Calculated properties

Calculations on monoclinic Ca<sub>2</sub>TmTaO<sub>6</sub> (P2<sub>1</sub>/c) with DFT-r2SCAN yield a V/N of 12.8 Å³ per atom.
With r2SCAN+rVV10, we obtain for tetragonal DyZrSb (I4/mmm) a V/N of 24.9 Å³ per atom.
Calculations on tetragonal Fe<sub>6</sub>Ga<sub>2</sub>N (P4/mmm) with DFT-r2SCAN yield a V/N of 11.6 Å³ per atom.
Calculations on monoclinic bismuth manganite (BiMnO<sub>3</sub>) (Cc) with r2SCAN+U yield a V/N of 12.4 Å³ per atom.
With DFT-r2SCAN, we obtain for rhombohedral Rb<sub>2</sub>Ti(BO<sub>3</sub>)<sub>2</sub> (R-3m) a V/N of 12.9 Å³ per atom.
Calculations on orthorhombic HfTi<sub>2</sub>Ge (Cmcm) with DFT-r2SCAN yield a V/N of 17.7 Å³ per atom.
Calculations on LiInSe2 (Pna21) with r2SCAN+rVV10 yield a V/N of 25.9 Å³ per atom.
Calculations on Y2NiPt3Ga2 (P3m1) with DFT-r2SCAN yield a V/N of 18.1 Å³ per atom.
With DFT-r2SCAN, we obtain for monoclinic La<sub>7</sub>Zn<sub>3</sub> (C2/m) a V/N of 30.4 Å³ per atom.
Calculations on rhombohedral CsInGa<sub>2</sub>I<sub>8</sub> (R-3) with r2SCAN+rVV10 yield a V/N of 43.1 Å³ per atom.
Calculations on orthorhombic Mg<sub>2</sub>AgIn (Pmm2) with DFT-r2SCAN yield a V/N of 20.2 Å³ per atom.
Calculations on trigonal TlSrGaF<sub>6</sub> (P312) with DFT-r2SCAN yield a V/N of 18.6 Å³ per atom.